Simulation summary

Formula & System & Functional & Remark & Result \\
\hline
clean Si(100)-p(2×2) with buckled dimers & O atom (in OH; bonded to H, and to Si of the surface) of reacted acetylacetone (enol) (split into C5H7O (on Si) and OH (on Si)), adsorbed at a surface density of 0.85 × 10¹⁴ per cm² & r²SCAN ΔSCF on r²SCAN+rVV10 geometries & other products may be lower & binding energy E$_{b}$ of the oxygen 1s level with respect to the vacuum level of the surface without adsorbates (calibrated to one measured line) 537.09 eV \\
α-cristobalite SiO2(101) with 4.9 single silanols per nm² & O atom (in a molecule with no bond to the surface; bonded to H and C; accepting an H bond from O, donating an H bond to O) of intact adsorbed acetylacetone (enol), coverage 0.61 per nm² & HSE06 ΔSCF on r²SCAN+rVV10 geometries & its lab check passed, but had no case like this & binding energy E$_{b}$ of the oxygen 1s level with respect to the vacuum level of the surface without adsorbates (calibrated to one measured line) 539.20 eV; binding energy offset of the oxygen 1s photoemission peak from the substrate's own peak 1.25 eV \\
(0001) surface of 4H-SiC with every top-layer Si atom terminated by a single OH & surface O atom (bonded to Si; accepting 2 H bonds from O; level with the adsorbate-free surface's top heavy atom) beside reacted 1,3-dimethylimidazol-2-ylidene (turned into C5H9N2 (with H from the slab, with no bond to the surface)), adsorbed at a surface density of 1.02 × 10¹⁴ per cm² & HSE06 ΔSCF on r²SCAN+rVV10 geometries & an idealized termination; other products may be lower & binding energy E$_{b}$ of the oxygen 1s level with respect to the vacuum level of the surface without adsorbates (calibrated to one measured line) 533.96 eV \\
bare monoclinic-phase HfO$_{2}$ ($\bar{1}$11) substrate & surface O atom (bonded to 2 Hf, and to Ga of the adsorbate; level with the adsorbate-free surface's top heavy atom) beside intact adsorbed GaMe3, adsorbed at a surface density of 0.76 × 10¹⁴ per cm² & PBEsol ΔSCF on r²SCAN+rVV10 geometries & its lab check passed, but had no case like this & binding energy E$_{b}$ of the oxygen 1s level with respect to the vacuum level of the surface without adsorbates (calibrated to one measured line) 535.08 eV; binding energy offset of the oxygen 1s photoemission peak from the substrate's own peak -0.57 eV \\
SiO$_{2}$ on the basal planes of 4H-SiC & mean line of the regular O atoms inside the amorphous SiO2 in a stack & r²SCAN ΔSCF on HSE06 geometries & one small model of the interface & O 1s CEBE (zero at E$_{V}$ of 4H-SiC, scale calibrated to one measured line) 531.24 eV \\
gaseous triisopropoxyborane (B(OiPr)3) & O atom (bonded to B and C; one of 3 alike), isolated, in vacuum & HSE06 ΔSCF on r²SCAN+rVV10 geometries & - & vacuum-referenced O 1s core-level binding energy calibrated against one experimental peak 537.63 eV; E$_{B}$(O 1s) − E$_{B}$(O 1s of O bonded to 2 H in gas-phase H$_{2}$O) -2.27 eV \\
clean Rh(111) surface & O atom (bonded to Ru) of intact adsorbed RuO4, adsorbed at a surface density of 1.01 × 10¹⁴ per cm² & PBEsol ΔSCF on r²SCAN+rVV10 geometries & its lab check passed, but had no case like this; partly dissociated, with a bond stretched by over 18%; at best metastable, as a reacted form is lower & O 1s binding energy (referenced to the Fermi level, calibrated to one measured line) 529.71 eV \\
(0001) face of wurtzite-structure ZnO after hydroxylation, carrying 5.6 OH bridges per nm² & surface O atom (bonded to H and 2 Zn; accepting an H bond from O; 0.1 Å above the adsorbate-free surface's top heavy atom) beside reacted EtOH (split into C2H5O (on Zn) and H (on O)), adsorbed at a surface density of 0.92 × 10¹⁴ per cm² & r²SCAN ΔSCF on r²SCAN+rVV10 geometries & the slab has an unscreened polarization field; the slab's own field lowers the top's lines by roughly 0.2 eV against the substrate's; other products may be lower & binding energy E$_{b}$ of the oxygen 1s level with respect to the vacuum level of the surface without adsorbates (calibrated to one measured line) 534.71 eV; binding energy offset of the oxygen 1s photoemission peak from the substrate's own peak 1.43 eV; O 1s initial-state shift vs. the substrate line 0.36 eV \\
hydroxylated α-Al2O3(0001), with 15.3 bridging OH per nm² & O atom (in CH3O3S, which has no bond to the surface; bonded to S; accepting 2 H bonds from O) of reacted MeSO3H (split into CH3O3S (with no bond to the surface) and H (on O)), coverage 0.73 per nm² & r²SCAN ΔSCF on r²SCAN+rVV10 geometries & its lab check passed, but had no case like this; other products may be lower & binding energy E$_{b}$ of the oxygen 1s level with respect to the vacuum level of the surface without adsorbates (calibrated to one measured line) 536.14 eV; binding energy offset of the oxygen 1s photoemission peak from the substrate's own peak 1.90 eV; O 1s initial-state shift vs. the substrate line 1.40 eV; screening component of the substrate-referenced oxygen 1s binding-energy shift 0.50 eV \\
a-Al$_{2}$O$_{3}$ with Ru(0001) top and bottom electrodes & O atom (bonded to 2 Al at 1.76 to 1.79 Å and 1 Ru at 2.12 Å; 2.2 Å into the amorphous Al2O3 from the electrode's outer plane) in a stack & LAK ΔSCF on r²SCAN geometries & atoms' shifts narrowly missed their lab check; one small model of the interface; the stack has a lower, rebuilt form; the oxide's binding energies are probably too high & O 1s binding energy relative to the Fermi level, calibrated to one measured line 530.07 eV \\
non-crystalline Si$_{3}$N$_{4}$ functionalized with NH$_{2}$ at 4.3 groups/nm² and NH at 4.3 groups/nm² & O atom (in O2; bonded to O, and to N of the surface) of reacted O2 (split into O (on N) and O (on Si)), adsorbed at a surface density of 0.86 × 10¹⁴ per cm² & PBEsol ΔSCF on r²SCAN+rVV10 geometries & its lab check passed, but had no case like this; one small patch, and a learned potential made the glass; the surface is metastable, as it has a lower form; other products may be lower; less sure, as electrons probably drifted into a level that the hole pulls down & binding energy E$_{b}$ of the oxygen 1s level with respect to the vacuum level of the surface without adsorbates (calibrated to one measured line) 537.09 eV \\
p(2×1)-O/Mo(110) (0.5 ML, threefold hollow) & O atom (in CHO2; bonded to C, and to Mo of the surface; accepting an H bond from O) of reacted HCOOH (split into CHO2 (on Mo) and H (on O)), adsorbed at a surface density of 0.89 × 10¹⁴ per cm² & RPBE ΔSCF on r²SCAN+rVV10 geometries & other products may be lower & O 1s binding energy (referenced to the Fermi level, calibrated to one measured line) 532.04 eV \\
bare RuAl(110) & O atom (bonded to S) of intact adsorbed SO2, coverage 1.00 per nm² & r²SCAN ΔSCF on r²SCAN+rVV10 geometries & its lab check passed, but had no case like this & O 1s binding energy (referenced to the Fermi level, calibrated to one measured line) 529.88 eV \\
La$_{2}$O$_{3}$(0001) (hexagonal phase, clean surface) & surface O atom (bonded to 3 La, and to Hf of the adsorbate; 0.5 Å above the adsorbate-free surface's top heavy atom) beside the adsorbed product of the step HfCl4 → HfCl3* + Cl*, adsorbed at a surface density of 0.83 × 10¹⁴ per cm² & PBEsol ΔSCF on r²SCAN+rVV10 geometries & its lab check passed, but had no case like this; the product may have lower forms; a little less sure, as it converged slowly & binding energy E$_{b}$ of the oxygen 1s level with respect to the vacuum level of the surface without adsorbates (calibrated to one measured line) 534.34 eV \\
a-InGaZnO$_{4}$ with OH coverage of 6.9 nm⁻² & surface O atom (bonded to Ga and In, and to Ga of the adsorbate; 0.4 Å below the adsorbate-free surface's top heavy atom) beside the adsorbed product of the step O-GaEt2* + H2O → O-GaEt(OH)* + C2H6 (earlier: GaEt3 binds at O-H and loses Et as C2H6), adsorbed at a surface density of 0.86 × 10¹⁴ per cm² & PBEsol ΔSCF on r²SCAN+rVV10 geometries & its lab check passed, but had no case like this; one small patch, and a learned potential made the glass; the surface is metastable, as it has a lower form; the product may have lower forms & binding energy E$_{b}$ of the oxygen 1s level with respect to the vacuum level of the surface without adsorbates (calibrated to one measured line) 535.09 eV; binding energy offset of the oxygen 1s photoemission peak from the substrate's own peak 0.44 eV \\
clean Ru(0001) surface & O atom (in C4O4W; bonded to C; one of 2 alike) of the adsorbed product of the step W(CO)5* → W(CO)4* + CO* (earlier: W(CO)6 dissociates at its bond to CO), adsorbed at a surface density of 0.99 × 10¹⁴ per cm² & RPBE ΔSCF on r²SCAN+rVV10 geometries & its lab check passed, but had no case like this; the product may have lower forms; a charge-transfer final state, so the main line may lie higher & O 1s binding energy (referenced to the Fermi level, calibrated to one measured line) 532.13 eV \\
amorphous SiO$_{2}$ with an amorphous Y$_{2}$O$_{3}$ overlayer & mean line of the regular O atoms inside the amorphous SiO2 in a stack & HSE06 ΔSCF & one small model of the interface; includes this model's interface dipole & O 1s core level to amorphous Y$_{2}$O$_{3}$ VBM energy separation (calibrated to one measured peak) 530.32 eV \\
TiN(001)/a-HfO$_{2}$/TiN(001) stack & O atom (bonded to 3 Hf at 1.95 to 2.19 Å; 2.3 Å from the defect's centre; 3.9 Å into the amorphous HfO2 from the electrode's outer plane) at interstitial O (1.7 Å into the amorphous HfO2 from the electrode's outer plane) in a stack & PBEsol ΔSCF on r²SCAN geometries & atoms' shifts narrowly missed their lab check; one small model of the interface; the stack has a lower, rebuilt form; includes a wider rearrangement of the stack; atoms move off their sites; the oxide's binding energies are probably too high & O 1s binding energy relative to the Fermi level, calibrated to one measured line 530.73 eV \\
bare anatase TiO2(101) & O atom (bonded to H and C; donating an H bond to O) of intact adsorbed HCOOH, coverage 0.86 per nm² & PBEsol ΔSCF on r²SCAN+rVV10 geometries & - & binding energy E$_{b}$ of the oxygen 1s level with respect to the vacuum level of the surface without adsorbates (calibrated to one measured line) 539.12 eV; binding energy offset of the oxygen 1s photoemission peak from the substrate's own peak 3.45 eV \\
gaseous isocyanic acid (HNCO) & O atom (bonded to C), isolated, in vacuum & r²SCAN ΔSCF on r²SCAN+rVV10 geometries & - & vacuum-referenced O 1s core-level binding energy calibrated against one experimental peak 540.33 eV; E$_{B}$(O 1s) − E$_{B}$(O 1s of O bonded to 2 H in gas-phase H$_{2}$O) 0.43 eV; O 1s BE shift, initial-state part (reference: O bonded to 2 H in gas-phase H$_{2}$O) 1.49 eV; electronic relaxation part of the oxygen 1s XPS shift, referenced to O attached to 2 H in H$_{2}$O vapour -1.06 eV \\
TiN(001)/monoclinic ZrO$_{2}$(010)/TiN(001) capacitor with excess oxygen (5.5 atoms/nm²) & O atom (bonded to 4 Zr at 2.16 to 2.46 Å; 2.8 Å from the defect's centre; 4.4 Å into the monoclinic ZrO2(010) from the electrode's outer plane) at Cl on O's site (2.1 Å into the monoclinic ZrO2(010) from the electrode's outer plane) in a stack & PBEsol ΔSCF on r²SCAN geometries & atoms' shifts narrowly missed their lab check; one small model of the interface; the oxide's binding energies are probably too high & O 1s binding energy relative to the Fermi level, calibrated to one measured line 530.63 eV \\
ZnO(11$\bar{2}$0) capped with amorphous Al$_{2}$O$_{3}$ & mean line of the regular O atoms inside the ZnO in a stack & PBEsol ΔSCF on HSE06 geometries & one small model of the interface & O 1s core-level binding energy with respect to the valence band maximum of ZnO, calibrated against one experimental line 529.46 eV \\
amorphous HfO2 between TaN(001) electrodes with 4.8 more O per nm² & O atom (bonded to 3 Hf at 2.09 to 2.33 Å and 1 Ta at 2.10 Å; 2.0 Å into the amorphous HfO2 from the electrode's outer plane) in a stack & LAK ΔSCF on r²SCAN geometries & atoms' shifts narrowly missed their lab check; one small model of the interface; the stack has a lower, rebuilt form; the oxide's binding energies are probably too high & O 1s binding energy relative to the Fermi level, calibrated to one measured line 531.07 eV \\
clean MgO(100) & - & HSE06 ΔSCF on r²SCAN+rVV10 geometries & - & O 1s core-electron binding energy (CEBE) in the slab interior at ~2 Å depth, referred to vacuum and anchored to one measured line 533.69 eV \\